Calculated properties

r²SCAN ΔSCF on r²SCAN+rVV10 geometries gives a surface Hf atom (bonded to 5 O and F, and to N of the adsorbate; 3.4 Å below the adsorbate-free surface's top heavy atom) beside intact adsorbed trisilylamine on amorphous HfO2 with a surface fluorine density of 6.7 nm⁻² (adsorbed at a surface density of 0.84 × 10¹⁴ per cm²) (remark: its lab check passed, but had no case like this; one small patch, and a learned potential made the glass; the surface is metastable, as it has a lower form; its calibration, in a metal, may not carry over; less sure for a transition metal in a compound) an E_B(Hf 4f7/2) (adsorbate-free surface E_vac = 0, calibrated to one experimental line) of 22.39 eV.